Simulation summary

According to r2SCAN+rVV10, C5H9AuBr3N (Pnma) has a closest H–C contact distance of 1.09 Å, a closest N–C contact distance of 1.15 Å, a closest Au–C contact distance of 1.96 Å and a closest Au–Br contact distance of 2.42 Å. At the HSE06 level, Sr5Al2F16 (Ccce) shows a computed minimum direct band gap of 9.29 eV and a computed band gap with SOC of 9.29 eV. At the r2SCAN level, LiInF4 (Pbcn) shows a shear modulus μ of 37.3 GPa, an elastic modulus (E) of 95.7 GPa, a Poisson coefficient of 0.28, a density ρ of 4.75 g/cc, a K of 72.5 GPa and a Ranganathan–Ostoja-Starzewski anisotropy index of 0.59. According to r2SCAN, Mn3Sn (Pm-3n) has an on-site magnetic moment m_Sn of -0.05 μ_B. According to r2SCAN, Ca2NiPt2 (Immm) has a shear modulus μ of 40.7 GPa, an elastic modulus (E) of 107 GPa, a Poisson coefficient of 0.32, a density ρ of 8.82 g/cc, a K of 95.0 GPa and a Ranganathan–Ostoja-Starzewski anisotropy index of 1.2. According to r2SCAN+rVV10, CsPuGeS4 (P-1) has a closest Ge–S contact distance of 2.19 Å, a closest Pu–S contact distance of 2.83 Å and a closest Cs–S contact distance of 3.40 Å. According to r2SCAN, CoPdAs (P4/nmm) (remark: metallic, and in good metals electrons carry most of the heat) has a bulk modulus divided by modulus of rigidity of 3.31, a longitudinal elastic wave velocity (vl) of 5.03 km s⁻¹, a transverse acoustic velocity of 2.34 km s⁻¹, an average speed of sound of 2.63 km s⁻¹, a TD of 327 K and a minimum lattice thermal conductivity of 0.94 W m⁻¹ K⁻¹. At the r2SCAN level, Y8ZnIn3 (P63mc) shows a g(EF) of 0.58 per eV per atom. At the r2SCAN+rVV10 level, NaPb2BiSe4 (P2/m) shows a ⟨q_Bader⟩(Na) of 0.85 e, a ⟨q_Bader⟩(Pb) of 0.95 e, a ⟨q_Bader⟩(Bi) of 1.14 e and a ⟨q_Bader⟩(Se) of -0.97 e. At the r2SCAN level, Ca2Au2Hg3 (Cmmm) shows an intensity reflection coefficient at 450 nm of 62 %, an intensity reflection coefficient at 550 nm of 65 %, an intensity reflection coefficient at 633 nm of 68 % and an intensity reflection coefficient at 650 nm of 68 %. According to r2SCAN+rVV10, Na2CeYTe4 (P2/m) has an electron effective mass me* along the a direction of 1.5 m_e, an electron effective mass along the b axis of 1.7 m_e and a conduction-band effective mass normal to the (001) plane of 1.9 m_e. At the r2SCAN level, La3PtCu2In3 (P-62m) shows a formation energy from the elements of -0.6 eV atom⁻¹.